Computed values

La2AsSe [Pmmn] | DFT (r2SCAN) | unit-cell parameter a 4.348 Å | unit cell dimension b 6.152 Å | c-axis lattice parameter 8.718 Å
FeCoNi3 [P3m1, no. 156], Ru(Co) defect (next to 6 Co, 3 Fe and 3 Ni), 12.5% Ru | DFT (PBEsol) | unit-cell parameter a 2.463 Å | c-axis lattice parameter 20.08 Å | average nearest-neighbor distance at the 12-coordinate dopant site 2.469 Å | lattice volume change on a per-atom basis 0.213 %
GeSi3 [Cmme, no. 67] | DFT (r2SCAN) | unit-cell parameter a 3.878 Å | unit cell dimension b 9.452 Å | c-axis lattice parameter 9.556 Å | mass per unit volume 2.975 g/cm³ | average distance from each atom to its closest neighbor 2.366 Å | mean interatomic distance between germanium and its 4 nearest neighbouring atoms 2.422 Å
CsRh2As2 [I4/mmm, no. 139] | DFT (r2SCAN) | unit-cell parameter a 4.018 Å | c-axis lattice parameter 14.90 Å | mass per unit volume 6.748 g/cm³ | average distance from each atom to its closest neighbor 2.680 Å | minimum atomic pair distance r_min 2.426 Å
VMnFeCo [F-43m, no. 216], Cr(Mn) defect, 1 in 8 | DFT (r2SCAN) (remark: doubtful) | unit-cell parameter a 5.814 Å | average nearest-neighbor distance at the 8-coordinate dopant site 2.520 Å | lattice volume change on a per-atom basis -0.403 %
Ir3Rh15Al17Ga [Cm, no. 8] | DFT (r2SCAN) | unit-cell parameter a 12.65 Å | unit cell dimension b 12.64 Å | c-axis lattice parameter 7.304 Å
CaMg8Rh4 [I4/mmm, no. 139], Pd(Rh) defect, 25% Pd | DFT (r2SCAN) | unit-cell parameter a 9.172 Å | c-axis lattice parameter 5.761 Å | average nearest-neighbor distance at the 10-coordinate dopant site 2.807 Å | lattice volume change on a per-atom basis 1.036 %
Mg2PbF6 [P-31m, no. 162] | DFT (r2SCAN) | unit-cell parameter a 5.253 Å | c-axis lattice parameter 5.211 Å
MnZn2WO6 [R3, no. 146], Bi(Mn) defect, 1 in 4 | DFT (r2SCAN) (remark: not the ground state) | unit-cell parameter a 5.270 Å | c-axis lattice parameter 14.13 Å | average nearest-neighbor distance at the 6-coordinate dopant site 2.332 Å | lattice volume change on a per-atom basis 3.254 %
MgZnGa [C2/m, no. 12] | DFT (r2SCAN) | unit-cell parameter a 9.870 Å | unit cell dimension b 4.240 Å | c-axis lattice parameter 6.555 Å | mass per unit volume 5.051 g/cm³ | average distance from each atom to its closest neighbor 2.627 Å | angle between the a and c axes of the conventional cell 130.2 °
La2Pt4AlGe3 [P-4m2] | DFT (r2SCAN) | unit-cell parameter a 4.355 Å | c-axis lattice parameter 10.23 Å
SrAg2Al2 [P4/nmm] | DFT (r2SCAN) (remark: doubtful: the k-mesh, or the interpolation on it, may be too coarse) | unit-cell parameter a 4.466 Å | c-axis lattice parameter 11.03 Å
TiNi2Si3 [I4/mmm] | DFT (r2SCAN) | unit-cell parameter a 3.710 Å | c-axis lattice parameter 23.17 Å | mass per unit volume 5.197 g/cm³ | average distance from each atom to its closest neighbor 2.299 Å | minimum atomic pair distance r_min 2.169 Å
NbCu2 [I4/mmm] | DFT (r2SCAN) | unit-cell parameter a 2.726 Å | c-axis lattice parameter 11.04 Å | mass per unit volume 8.906 g/cm³ | average distance from each atom to its closest neighbor 2.565 Å | minimum atomic pair distance r_min 2.484 Å
Si6C5Ge [Pm, no. 6] | DFT (r2SCAN) | unit-cell parameter a 5.616 Å | unit cell dimension b 3.159 Å | c-axis lattice parameter 7.941 Å | angle between the a and c axes of the conventional cell 90.17 °
Ca2Zn4GeSi3 [C222], In substituting for Si (5-fold site), 1 in 9 | DFT (r2SCAN) | unit-cell parameter a 5.939 Å | unit cell dimension b 5.935 Å | c-axis lattice parameter 10.57 Å | average nearest-neighbor distance at the 5-coordinate dopant site 2.648 Å | lattice volume change on a per-atom basis 1.999 %